Calculated properties

Calculations on ThZn3Ga (I4mm) with r2SCAN meta-GGA yield a formation energy per atom of -0.45 eV atom⁻¹.